First-principles data

## Ni₂Co₃Pd₂ (R3m), -1% biaxial strain in the (11-20) plane
DFT-r2SCAN results
computed Eg: 0.00 eV

## La2Rh4CuBi3 (P-4m2)
DFT-PBEsol results
elastic stiffness coefficient c33: 144.7 GPa
elastic stiffness coefficient c44: 24.94 GPa
Poisson's ratio (Voigt–Reuss–Hill average): 0.410
longitudinal sound speed in the polycrystalline material: 3.680 km s⁻¹
aggregate shear-wave velocity VS: 1.436 km s⁻¹
Debye temperature from elastic constants: 174.6 K

## HgMg4S3Se2 (Imm2)
PET-MAD-S 1.6 (machine-learned potential) results
ΔEf: -1.30 eV/atom

## Pd₆In₂B (Fm3̄m)
DFT-PBEsol results
cell volume per atom: 14.8 Å3/atom

## InFe₂S₂ (I4/mmm)
DFT-HSE06 results
D(E) averaged from about 0.2 eV below to about 0.2 eV above EF: 0.197 states/eV per atom

## Mg2Ge2P3As (Amm2), P1 order with 50% unlike pairs
PET-MAD-S 1.6 (machine-learned potential) results
ΔEf: -0.28 eV/atom

## SrMn2N3 (Cmcm), -1.5% biaxial strain in the (010) plane
DFT-PBEsol results
D(E) averaged from about 0.4 eV below to about 0.4 eV above EF: 0.596 states/eV per atom
strain energy per atom: 4.962 meV/atom
average in-plane stress (σxx + σyy)/2 (tensile > 0): -3.328 GPa

## Sn₄Rh₅CoSc₄ (Pm)
BEEF-vdW results
remark: doubtful: the average over energy may be far from the value at the Fermi level itself, and can even change the other way
D(E) averaged from about 0.4 eV below to about 0.4 eV above EF: 0.481 states/eV per atom